Simulation summary

r²SCAN+rVV10 gives the reaction Mg-O + NH3 → Mg-NH2 + H-O of one molecule with one Mg-O bond in MgSiO3 glass (at one 1.96 Å bond picked as typical, with the attacked Mg bonded to 4 O, and the leaving O to 1 Si and 3 Mg at angles of 90°, 95° and 156° to the bond) (remark: a learned potential made the glass; other bonds change too) a ΔZPE of the pre-reaction complex (vs. free molecule + bare glass) of 0.16 eV.
r²SCAN+rVV10 gives the reaction P=O + HCl → P(Cl)-OH of one molecule with one P=O bond in phosphosilicate glass with one P to eight Si (modelled as Si32P4O74) (at one 1.45 Å bond picked as typical, with the attacked P bonded to O at 1.45, O at 1.57, O at 1.57 and O at 1.58 Å, and the double bond's O to 1 P) (remark: the glass is a bond-switching model) a ΔZPE of the pre-reaction complex (vs. free molecule + bare glass) of 0.06 eV, a zero-point correction to E_TS, with the free gas and the empty glass as reference of 0.11 eV and a zero-point energy correction to the reaction energy (relative to the free gas and the empty glass) of 0.16 eV.
r²SCAN+rVV10 gives the reaction Si-C + H2S → Si-SH + H-C of one molecule with one Si-C bond in organosilicate glass (SiCOH) with CH2 as a quarter of its bridges (modelled as Si32C16O48H32) (at one 1.9 Å bond picked for a low product, with the attacked Si bonded to 1 O and 3 C, and the leaving C to 2 H and 2 Si at angles of 108°, 109° and 117° to the bond) (remark: the glass is a bond-switching model) a ΔZPE of the pre-reaction complex (vs. free molecule + bare glass) of 0.10 eV, a zero-point correction to E_TS, with the free gas and the empty glass as reference of -0.02 eV and a zero-point energy correction to the reaction energy (relative to the free gas and the empty glass) of 0.14 eV.
r²SCAN+rVV10 predicts that the reaction Al-O + H2 → Al-H + H-O of one molecule with one Al-O bond in Zr2Al2O7 glass (at one 1.86 Å bond picked for a low transition state, with the attacked Al bonded to 5 O, and the leaving O to 2 Al and 2 Zr at angles of 90°, 132° and 140° to the bond) (remark: a learned potential made the glass) has a ΔZPE of the pre-reaction complex (vs. free molecule + bare glass) of 0.23 eV.
r²SCAN+rVV10 gives the reaction Si-O + H2O → Si-OH + H-O of one molecule with one Si-O bond in TiSi2O6 glass (at one 1.61 Å bond picked as typical, with the attacked Si bonded to 4 O, and the leaving O to 2 Si at an angle of 155° to the bond) (remark: a learned potential made the glass; other bonds change too) a ΔZPE of the pre-reaction complex (vs. free molecule + bare glass) of 0.11 eV, a zero-point correction to E_TS, with the free gas and the empty glass as reference of 0.02 eV and a zero-point energy correction to the reaction energy (relative to the free gas and the empty glass) of 0.11 eV.
r²SCAN+rVV10 gives the reaction Si-OH + H2S → Si-SH + H2O of one molecule with one Si-OH bond in amorphous SiO2 with one OH group to six Si (modelled as Si36O75H6) (at one 1.61 Å bond picked for a low transition state, with the attacked Si bonded to 4 O, and the leaving O to 1 H and 1 Si at an angle of 125° to the bond) (remark: the glass is a bond-switching model) a ΔZPE of the pre-reaction complex (vs. free molecule + bare glass) of 0.08 eV and a ZPE-corrected minus uncorrected reaction energy (relative to the free gas and the empty glass, by-product released to the gas phase) of 0.05 eV.
r²SCAN+rVV10 gives the reaction Zr-O + NH3 → Zr-NH2 + H-O of one molecule with one Zr-O bond in ZrSiO4 glass (at one 1.99 Å bond picked as typical, with the attacked Zr bonded to 6 O, and the leaving O to 3 Zr at angles of 107° and 119° to the bond) (remark: a learned potential made the glass; other bonds change too) a ΔZPE of the pre-reaction complex (vs. free molecule + bare glass) of 0.15 eV.
r²SCAN+rVV10 predicts that the reaction Si-O + H2 → Si-H + H-O of one molecule with one Si-O bond in low-density amorphous form of SiO2 (at one 1.63 Å bond picked for a low transition state, with the attacked Si bonded to 4 O, and the leaving O to 2 Si at an angle of 125° to the bond) (remark: the glass is a bond-switching model) has a ΔZPE of the pre-reaction complex (vs. free molecule + bare glass) of 0.03 eV, a zero-point correction to E_TS, with the free gas and the empty glass as reference of 0.12 eV and a zero-point energy correction to the reaction energy (relative to the free gas and the empty glass) of 0.26 eV.
r²SCAN+rVV10 predicts that the reaction Hf-O + H2S → Hf-SH + H-O of one molecule with one Hf-O bond in amorphous HfSiO4 (at one 2.06 Å bond picked as typical, with the attacked Hf bonded to 6 O, and the leaving O to 3 Hf at angles of 111° and 115° to the bond) (remark: a learned potential made the glass; other bonds change too) has a ΔZPE of the pre-reaction complex (vs. free molecule + bare glass) of 0.13 eV.